First-principles data

[r²SCAN+rVV10] a single Au adatom at an A step (with a square microfacet) of Ru(0001) (remark: the slab's magnetism may be an artefact): energy at the step's foot relative to the terrace = -0.836 eV
[HSE06] magnesium aluminum oxide spinel in Fd-3m, cubic, titanium in an interstitial position (Ti_i): distance from the Ti atom to its nearest neighbour, O (charge +4) = 1.85 Å, distance from the Ti atom to its nearest neighbour, O (charge +3) = 2.01 Å, distance from the Ti atom to its nearest neighbour, O (charge +2) = 2.10 Å, distance from the Ti atom to its nearest neighbour, O (charge +1) = 2.07 Å, distance from the Ti atom to its nearest neighbour, O (charge 0) = 1.86 Å
[r²SCAN] fcc Ir Σ5 (001) twist grain boundary containing Ge, substituting on the most open Ir site, one solute atom per 0.74 nm² (remark: this method missed its lab check): segregation energy from a substitutional site in bulk Ir (negative if bound) = -0.32 eV
[r²SCAN] a-In–Ga–Zn–O with cation ratio In:Ga:Zn = 2:1:2, O atom (bonded to 1 In and 2 Zn; 2.98 Å from the defect) at interstitial H (charge -1; as H on metal; nearest metals In at 1.8 Å, Zn at 1.9 Å, Ga at 2.7 Å, Zn at 2.8 Å and In at 3.6 Å) (remark: such values missed their lab check; a learned potential made the glass; usually not the lowest form at this charge; includes a lasting rearrangement of the glass): quadrupole coupling C_Q of ¹⁷O = 5.46 MHz, field-gradient asymmetry η = 0.47
[rev-vdW-DF2//r²SCAN+rVV10] hydroxylated α-cristobalite SiO2(101) (single silanols, 4.9 OH/nm²), reaction Al-O-H* + SiMe3(NMe2) → Al-O-SiMe3* + HNMe2 (next cycle's ligand exchange; following O-H* + AlMe3 → O-AlMe2* + CH4 and then O-AlMe2* + H2O → O-AlMe(OH)* + CH4 and then O-AlMe(OH)* + H2O → O-Al(OH)2* + CH4; the grafted Al is bonded to one O and one OH of the surface), 1.63 nm² cell (remark: not checked against measurements; includes a rearrangement of the surface; the starting surface has a lower form): adsorption energy before reaction (negative if bound) = -1.15 eV
[HSE06] gallium(III) nitride, phosphorus-vacancy pair (P_N–Va_N), net spin 1 μB at charge +2 and 0 μB at charge +1 (remark: one charge is never the lowest (negative U); such values missed their lab check): relaxation energy (charge +2, from the geometry of charge +1) = 0.68 eV, Huang Rhys factor (charge +2, from the geometry of charge +1) = 28, effective phonon energy (charge +2, along the +2/+1 configuration coordinate) = 21 meV, relaxation energy (charge +1, from the geometry of charge +2) = 0.85 eV, Huang Rhys factor (charge +1, from the geometry of charge +2) = 30, effective phonon energy (charge +1, along the +2/+1 configuration coordinate) = 25 meV
[dielectric-dependent r²SCAN hybrid on r²SCAN geometries] gallium(III) arsenide in F-43m, cubic, V_Ga at the As core of the Lomer edge dislocation, Burgers vector 1/2⟨110⟩, line along ⟨110⟩, glide plane (001), core structure: 5/7 ring, one defect per 16.0 Å of line (remark: the same calculation in r2SCAN missed its lab check in Si; includes the potential of a charged line, which depends on the cell; the crystal between the cell's cores is strongly sheared): binding energy to the dislocation (positive if they attract, Fermi level 47% of the way up the gap, charge -1 at the core and -2 in the bulk) = 1.84 eV
[r²SCAN] amorphous oxide of Ga and Zn in the atomic ratio 2:1, O atom (bonded to 2 Ga and 1 Zn; 3.42 Å from the defect) at an O vacancy with one H 2.2 Å away (charge -1; as H on metal; the missing O was bonded to 2 Ga and 1 Zn; the metals nearest to the vacant site are Ga at 1.2 Å, Zn at 1.9 Å, Ga at 2.4 Å, Ga at 2.7 Å and Zn at 3.1 Å) (remark: not checked against measurements; a learned potential made the glass; metals trap two of the electrons; without the cell's charged background, about 0.2 eV higher per unit of positive charge; with the core hole its sign may differ): initial-state O 1s binding-energy shift (relative to its element's mean in the defect-free film) = 0.45 eV, initial-state O 1s binding-energy shift (relative to the same atom without the defect) = 0.02 eV